At the DFT-PBE level, Be10ZnCdO12 (space group P1, #1) shows an alloy formation enthalpy from the Cm parent compounds Be5ZnO6 and Be5CdO6 of 7.172 meV atom⁻¹. At the HSE06@PBE level, the (100) monoclinic gallium(III) oxide surface (film thickness 6.1 Å) shows a calculated E_gap of 3.69 eV. Measurements on bulk Ga2O3 (β, C2/m) find an optical gap of 4.7 eV (single crystal, (100) face, UV transmission). At the DFT (LDA) level, a neutral vacancy on the cadmium sublattice (site 2 of 2) in MgCd2Zn3O6 (space group P3m1, #156) (36-atom supercell) shows an average displacement of first-nearest-neighbor atoms away from the defect site of 0.005 Å and a maximum displacement of a host atom from its unrelaxed position of 0.207 Å. At the DFT-PBEsol level, the (100) VNbO4 surface (space group Imm2, #44) (film thickness 7.9 Å) shows an average distance from each atom to its closest neighbor of 1.835 Å, a z_max − z_min of the slab's atomic positions of 6.288 Å and a smallest interatomic separation of 1.803 Å.